Computed values

Y3Sc2SiTe5 [C2/m, No. 12], (010)-plane biaxial strain: -1.6%; HSE; density of electronic states g(E) within roughly 0.4 eV on either side of the Fermi level: 0.236 states/eV per atom; E_strained − E_unstrained: 6.640 meV/atom; average in-plane stress (σxx + σyy)/2 (tensile > 0): -2.386 GPa
HfSiO4 [Cmmm, No. 65], (010)-plane biaxial strain: -2.4%; DFT-LDA; computed minimum direct energy gap: 1.691 eV
C3H6WN2O6 [P2_1/m, No. 11]; rVV10 (remark: without LO-TO splitting); highest Γ-point phonon frequency: 3347 cm-1
ScGeBiTe4, two-dimensional (2D) nanosheet, both in-plane lattice constants changed by +0.5%; PET-MAD-S 1.6 (machine-learned potential); E_strained − E_unstrained: 0.335 meV/atom; mean normal membrane stress (tension positive): 0.463 N/m
Ru4CoCu3Al8 [Amm2, No. 38]; PET-OMat-S (machine-learned potential); lowest q = 0 optical phonon frequency ν_opt (minus sign if imaginary): 92.98 cm-1
PdCu3Au3In5 [P3m1]; PET-OMat-S (machine-learned potential) (remark: without LO-TO splitting); highest Γ-point phonon frequency: 205 cm-1
Cu2CdSnSe4 [Pmm2, No. 25]; GGA-PBEsol; heat of formation: -0.31 eV atom⁻¹
WSTe [Cm, No. 8]; HSEsol; computed minimum direct energy gap: 1.063 eV
MnWB [P4/mbm, No. 127], lattice fixed to that of MoWB; HISS; density of electronic states g(E) within roughly 0.4 eV on either side of the Fermi level: 0.217 states/eV per atom; spin polarisation near the Fermi level: -19.64 %; largest single-site spin moment (m_max): 4.110 μ_B
TlInF2 [Amm2, No. 38]; optB88-vdW; V/N: 22.5 Å³ per atom
Ruddlesden-Popper Ba2SnO4 [I4/mmm], +3% shear strain between [110] and [001]; r²SCAN; E_strained − E_unstrained: 2.042 meV/atom; τ: 1.316 GPa
MnZnGa4O8 [F-43m], +1% biaxial strain in the (111) plane; MACE-MPA-0 (machine-learned potential); V/N: 11.2 Å³ per atom
ordered MgSe0.5S0.5 [P-4m2, No. 115], -3% [100] uniaxial strain, lateral dimensions fixed; DFT-LDA; E_strained − E_unstrained: 5.984 meV/atom; stress along the uniaxial loading direction (positive for tension): -2.702 GPa
K2HgSiSe4 [I-42m]; GGA-PBEsol (remark: doubtful); conduction-band effective mass: 0.51 m0
LaCdPS [R-3m]; GGA-PBEsol; heat of formation: -1.19 eV atom⁻¹
rhombohedral Sb2Te3 [R-3m], +1.12% shear strain between [1-100] and [0001]; r2SCANh; computed minimum direct energy gap: 0.496 eV